First-principles data

NdS₃Si [P2₁/c, #14]
functional: HSE06 hybrid DFT
remark: 4f levels left out
theoretical smallest direct band-gap energy Eg,dir: 3.25 eV
theoretical Eg (with SOC): 3.03 eV

AlCuSe₄Si [I4̄, #82]
functional: HSE06 hybrid DFT
theoretical smallest direct band-gap energy Eg,dir: 3.16 eV
theoretical Eg (with SOC): 2.99 eV

BiLuO₄ [P2/c, #13]
functional: HSE06 hybrid DFT
theoretical smallest direct band-gap energy Eg,dir: 2.07 eV
theoretical Eg (with SOC): 2.06 eV

Ga3GeCN3 [Pm]
functional: HSE06 hybrid DFT
theoretical smallest direct band-gap energy Eg,dir: 3.23 eV
ρ_calc: 6.06 g/cm3
energy relative to competing phases: 131 meV per atom

AgBiCl₆K₂ [Fm3̄m, #225]
functional: HSE06 hybrid DFT
theoretical smallest direct band-gap energy Eg,dir: 3.83 eV

gehlenite (dicalcium aluminosilicate)
functional: HSE06 hybrid DFT
theoretical smallest direct band-gap energy Eg,dir: 6.34 eV

KC₄ON₃H₂ [P2₁/c, #14]
functional: HSE06 hybrid DFT
theoretical smallest direct band-gap energy Eg,dir: 5.13 eV

O₁₃Sc₂Zr₅ [R3, #146]
functional: HSE06 hybrid DFT
theoretical smallest direct band-gap energy Eg,dir: 5.56 eV